Computed values

Within SOGGA11, Zr2Fe2Cu (C2/c) (remark: doubtful: it includes the strain energy of another functional's geometry) is found to have a ΔHf of -0.15 eV/atom.